Calculated properties

Task: estimate the HSE06 result for monoclinic Ba$_2$Gd$_3$Bi$_3$TeO$_{13}$ in C2/m.
Answer: computed minimum direct band gap 2.32 eV

Task: estimate the HSE06 result for tetragonal Mg$_2$ZnCrN$_4$ in I$\bar{4}$2m.
Answer: computed minimum direct band gap 2.85 eV

Task: estimate the HSE06 result for hexagonal LiIn$_2$N$_2$ in P6$_3$/mmc.
Answer: computed minimum direct band gap 1.13 eV

Task: estimate the HSE06 result for orthorhombic La$_2$CuInS$_5$ in Cmc2$_1$.
Answer: computed minimum direct band gap 1.08 eV and computed band gap with SOC 1.08 eV

Task: estimate the r2SCAN result for trigonal SnTaS$_4$ in P3m1.
Answer: computed minimum direct band gap 0.23 eV and computed band gap with SOC 0.00 eV

Q: What does HSE06 give for monoclinic thorium pyrophosphate in P2$_1$?
A: The computed minimum direct band gap is 7.32 eV.

Q: What does r2SCAN give for monoclinic ordered Rb$_{0.5}$K$_{0.5}$CuTe in Cm?
A: The computed minimum direct band gap is 0.92 eV.

Q: What does HSE06+D3 give for hexagonal boron monoselenide in P6$_3$mc?
A: The computed minimum direct band gap is 3.57 eV, the computed band gap with SOC is 2.45 eV, the density is 4.82 g/cm3 and the decomposition energy (negative if stable) is 12 meV atom⁻¹.

Q: What does HSE06 give for monoclinic LiCaYMoO$_6$ in Pc?
A: The computed minimum direct band gap is 4.05 eV and the computed band gap with SOC is 3.96 eV.

Task: estimate the r2SCAN+rVV10 result for cubic Sr$_2$MnGeO$_6$ in Fm$\bar{3}$m.
Answer: computed minimum direct band gap 0.92 eV

Task: estimate the r2SCAN result for monoclinic LiZnBeAlS$_4$ in Pc.
Answer: computed minimum direct band gap 4.11 eV

Task: estimate the HSE06 result for orthorhombic Be$_2$Al$_5$Si$_2$As$_9$ in C222$_1$.
Answer: computed minimum direct band gap 1.86 eV, computed band gap with SOC 1.72 eV, density 3.86 g/cm3 and decomposition energy (negative if stable) 28 meV atom⁻¹